crystal & symmetry & functional & bulk modulus [GPa] \\
\hline
YTh5 & P-3m1 & r²SCAN & 52 \\